Ga₅Ag₂Mg (Pbam), zinc substituting for gallium (Zn_Ga) (site 2 of 3), site fraction 1/20 by LDA -> density of electronic states g(E) within roughly 0.4 eV on either side of the Fermi level 0.325 states/eV per atom